DFT results

Within DFT-r2SCAN, In3 Pd1 Sr2 [Cm] is found to have a hyperbolic spectral bandwidth Δ(ħω) of 0.03 eV and an average imaginary part of the interband relative permittivity (800–2500 nm) of 37.
Co3 Fe1 [I4/mmm] was studied in DFT-r2SCAN, where its optical absorption per unit volume of a small spherical particle in water between 400 and 700 nm equals 15 μm²/μm³ and its optical absorption per unit volume of a small spherical particle in water between 700 and 1350 nm equals 4.5 μm²/μm³.
In2CrZr2S6 [C2/m] was studied in DFT-r2SCAN, where its density-of-states mass of conduction electrons equals 2.1 m_0, its Nc at 300 K equals 7.6e+19 cm^-3, its gap to the next-higher conduction band in the same spin channel equals 0.03 eV, its hole effective mass equals 1.4 m_0, its m*_DOS,h equals 1.9 m_0 and its 300 K effective density of valence-band states NV equals 6.5e+19 cm^-3.
Ag2 Mg2 O6 Se1 [C2/m] was studied in DFT-r2SCAN, where its r2SCAN band gap without spin-orbit coupling equals 1.31 eV.
Within DFT-r2SCAN, Ga3 Rh1 Si2 Y3 [P-62m] is found to have a real permittivity ε′ at 633 nm of 9.5 and an imaginary part of the dielectric function at 633 nm of 22.
ordered RhIn0.5Al0.5 [P4/mmm] was studied in DFT-r2SCAN, where its EFG tensor eigenvalue Vzz for Rh equals 2.16 ×10²¹ V/m², its Rh quadrupolar asymmetry parameter ηQ equals 0.00, its EFG tensor eigenvalue Vzz for In equals -3.77 ×10²¹ V/m², its In quadrupolar asymmetry parameter ηQ equals 0.00, its size of the In NMR quadrupolar coupling CQ equals 70.4 MHz and its highest nuclear quadrupole resonance frequency of indium equals 11.7 MHz.
orthorhombic AgAlO2 was studied in DFT-r2SCAN, where its EFG tensor eigenvalue Vzz for Ag equals 6.42 ×10²¹ V/m², its Ag quadrupolar asymmetry parameter ηQ equals 0.73, its EFG tensor eigenvalue Vzz for Al equals 0.30 ×10²¹ V/m², its Al quadrupolar asymmetry parameter ηQ equals 0.25, its size of the Al NMR quadrupolar coupling CQ equals 1.07 MHz and its highest nuclear quadrupole resonance frequency of aluminum equals 0.318 MHz.
Cu4 Pt1 Ti1 [F-43m] was studied in DFT-r2SCAN, where its elastic modulus c11 equals 299 GPa, its elastic modulus c12 equals 134 GPa and its elastic modulus c44 equals 72.6 GPa.
Within DFT-r2SCAN, Fe1 Ga3 Sr2 [P63/mmc] is found to have a shortest Fe–Ga bond length of 2.60 angstrom and a shortest Sr–Ga bond length of 3.20 angstrom.
C1 N4 Ti8 [R-3m] was studied in DFT-r2SCAN, where its elastic modulus c11 equals 401 GPa, its elastic modulus c12 equals 116 GPa, its elastic modulus c13 equals 113 GPa, its elastic modulus c33 equals 368 GPa, its elastic modulus c44 equals 77.2 GPa and its elastic modulus c14 equals 10.3 GPa.
Within DFT-r2SCAN, Co1 Ti5 Zn4 [P4/mmm] is found to have an optical absorption per unit volume of a small spherical particle in water between 400 and 700 nm of 14 μm²/μm³ and an optical absorption per unit volume of a small spherical particle in water between 700 and 1350 nm of 4.8 μm²/μm³.
Within r2SCAN+U+rVV10, C14H26Mo2N3NaO17 [P1] is found to have an elastic modulus c44 of 12.7 GPa, an elastic modulus c55 of 12.5 GPa, an elastic modulus c66 of 8.0 GPa, an elastic modulus c14 of 0.4 GPa, an elastic modulus c15 of -1.4 GPa and an elastic modulus c16 of -3.5 GPa.